{"compound": "zincite (zinc oxide)", "system": "Rh at the Zn position, charge +1, spin 1, about C3v symmetry, nucleus: Rh with 5 O at 2.04 to 2.08 Å, part of the defect and with the most spin", "method": "HSE06", "remark": "transition-metal guests' couplings missed their lab check; the orbital term is left out, and may be large", "smallest-magnitude principal value of the ¹⁰³Rh hyperfine tensor [MHz]": 30.1, "second-largest-magnitude principal value of the ¹⁰³Rh hyperfine tensor [MHz]": 30.1, "largest-magnitude eigenvalue of the ¹⁰³Rh hyperfine tensor A [MHz]": 105, "A_iso,cp(¹⁰³Rh) [MHz]": 14.2}